DFT results

Formula	Space group	System	Method	Remark	Result	observed
cubic Tl2SnF6	Fm-3m	-	DFT (r2SCAN)	-	volume 18.2 Å^3/atom	-
CsTiI3	P63/mmc	-	r²SCAN+rVV10	-	magnetization M 0.00 μB per atom	-
rhombohedral MgHg2TeO6	R-3	-	DFT (r2SCAN)	-	phonon frequency with the largest IR intensity 408 cm-1; maximum IR mode intensity 2833 km/mol per formula unit; total IR intensity per unit volume 58.69 km/mol per Å³; IR intensity ratio I_max/ΣI 40 %; highest Γ-point phonon frequency without LO–TO splitting 704 cm-1	-
BaYCuSe3	Cmcm	-	r²SCAN+rVV10	without LO-TO splitting	maximum zone-center phonon frequency (no LO-TO splitting) 210 cm-1	-
ScAu2In	Fm-3m	-	DFT-PBEsol	-	logarithmically averaged phonon energy ħω_log 5.8 meV; London magnetic penetration depth of the defect-free crystal 42 nm; clean-limit coherence length 532 nm; spread of SC gap Δ(k) over the FS 60 %; λep⟨(ħω)²⟩ 68 meV²	-
RbHgScSe3	Cmcm	-	PBEsol, on the structure from r²SCAN+rVV10, of the electrons alone	-	refractive index n (PBEsol) 2.729; PBEsol birefringence 0.796	-
tetragonal YOI	P4/nmm	-	DFT (r2SCAN)	-	E_f -3.01 eV atom⁻¹	-
orthorhombic TlAgS	Pnma	-	HSE06+D3	-	theoretical minimum direct energy gap 1.43 eV; theoretical density 8.90 g/cm3	-
triclinic LiBrO3·H2O	P1	gap: HSE06, wavelength: 589, thickness: 500	r²SCAN with independent particles and HSE06's gap, at 589 nm	-	real part of the refractive index at 589 nm (provided the direct gap exceeds the photon energy) 1.75; double refraction at 589 nm (if that is longer than the direct-gap wavelength) 0.285	-
LiB6C	Amm2	gap: G0W0, wavelength: 1550, thickness: 500	an independent-particle absorption spectrum (r²SCAN, shifted to G0W0's gap)	-	theoretical absorption onset relative to the band gap 0.98 eV; real part of the complex refractive index at 1550 nm 2.58; birefringence at a wavelength of 1550 nm 0.326	-
tetragonal LaAu2Si2	I4/mmm	-	DFT-PBEsol	-	ρph(300 K) along the most conductive axis 13.88 uOhm cm; ρ_max/ρ_min over crystal directions 1.22; Ziman resistivity ρe-ph at T = 77 K 2.88 uOhm cm; relative temperature coefficient of the electron-phonon resistivity, d(ln ρ)/dT, at 300 K 0.36 % per K; Drude scattering time τ at 300 K 13.4 fs; Drude plasma frequency ωp from PBEsol 4.81 eV	-
Aurivillius-phase SrBi2Ta2O9	Cmc21	-	HSE06, on the structure from r²SCAN	-	optical dielectric constant ε∞ calculated with HSE06 4.87	electronic permittivity = 5.3